DFT results

1. EtSH adsorbed on bare TiN(111), ending in Ti, molecular adsorbate, areal density 1.08 nm⁻²: vdW-DF2 (remark: at best metastable, as a reacted form is lower in r2SCAN+rVV10) shortest bond from adsorbate S to surface Ti 2.51 Å
2. aqueous cleavage of the Ti-N bond of Ti(OOH)(OH)2-NHTi(OH)3 (a cluster model of titanium nitride in peroxide) by HF with H3O⁺, 1 M pre-complexed etchant, +3 explicit H2O, new metal-ligand bond forms first: ωB97M-V/SMD//B3LYP-D4 (remark: this method missed its lab check; rough, as its top isn't a saddle; the metal has fewer neighbors than in many solids, so may react far more easily than its film; the metal may hold too few waters; ωB97M-V's barriers on metals are below measured ones; forms with a further bridge, which can be much lower, were left out) Gibbs energy barrier at 25 °C (largest rise from the reactants or any minimum reached first) 28.4 kJ/mol, log10 of the Eyring rate per bond in s⁻¹ (25 °C, 1 mol/L of preassociated etchant) 7.8
3. transformation of CH₃C(O)OOH plus SiH₂(OH)(AsH₂) into CH₃COOH plus SiH₂(OH)(OAsH₂) under aqueous conditions, in pure water, 1 M undissociated molecules, continuum solvation only: LC-ωPBE-D3(BJ)/SMD//B3LYP-D4 (remark: checked against only a few measurements) Gibbs energy of reaction at 25 °C -383.8 kJ/mol
4. clean tungsten (110) surface, reaction Hf(NMe2)4 → Hf(NMe2)3* + NMe2* (Hf(NMe2)4 = tetrakis(dimethylamido)hafnium) at a full inhibitor layer of bis(dimethylamino)dimethylsilane (bound by SiMe2(NMe2)2 → SiC4H12N* + C2H6N*; 1.3 per nm²), 1.48 nm² supercell, gas pressure 10 Pa: transition-state theory on r2SCAN+rVV10 (remark: not checked against measurements; an unconfirmed saddle; the inhibitors move aside, over an unknown barrier; with estimated vibrations) log10 of the prefactor of the reaction from the adsorbed state in s⁻¹ (250 °C) 8.2, log10 of the rate constant of the reaction from the adsorbed state in s⁻¹ (250 °C) -11.9
5. gas-phase dissociative electron attachment e⁻ + As(NMe2) → As + NMe2⁻: ωB97M-V//ωB97X-D3(BJ) (remark: not checked against measurements; a ground state's spin is unsure) thermochemical threshold energy at 0 K 1.73 eV
6. Cl substituting for Al at the coincidence interface of Al-terminated θ-CuAl2(001) with O-terminated α-quartz SiO2(0001), 1.08 nm² of interface per solute atom, surface cell ratio 3:5, relative rotation 15°, residual SiO₂ strain 3.5% / -0.4%: PBEsol (remark: the same calculation in r2SCAN missed its lab check; an idealized interface, with no sites tried inside the SiO2; the partner has distorted; the fracture surfaces are metastable; the conductor would break within itself first; the bare oxygen-rich face may have a lower form) Rice-Wang change in the work of separation per solute atom (negative if embrittling) (solute on the CuAl2 fracture surface) -0.26 eV
7. N_O in amorphous In-Ga-Zn-O (In:Ga:Zn = 3:1:2), Fermi level at the conduction-band minimum, relative to ½N₂ and ½O₂: HISS (remark: a learned potential made the glass; not checked against measurements, and a related check on crystals missed) standard deviation over sites of the formation energy (charge +1) 0.56 eV, standard deviation over sites of the formation energy (charge -1) 0.54 eV
8. a-InGaZnO₄, O atom (bonded to 2 In, 1 Ga and 1 Zn at 1.89 to 2.20 Å), defect-free quenched configuration #4: r2SCAN with semicore states (remark: such values missed their lab check; a learned potential made the glass) quadrupole coupling C_Q of ¹⁷O 2.27 MHz